Computed values

Compound	Case	Theory	Remark	Infrared intensity (per cell, summed over both in-plane directions) [km/mol]
α-cristobalite SiO2(101) with 4.9 single silanols per nm²	band of the C-C stretch of CH bonded to two C and Hf (the lower in wavenumber of 2 such; one mode per cell) at the reacting site before the step O-Hf(C5H5)(NMe2)(OH)* + H2O → O-Hf(C5H5)(OH)2* + HNMe2 (earlier: HfCp(NMe2)3 binds at O-H and loses NMe2 as HNMe2, then H2O replaces the grafted group's NMe2 with OH, releasing HNMe2), 1.6 nm² cell	DFT (PBEsol)	not checked against measurements; rough, from few k-points	0.2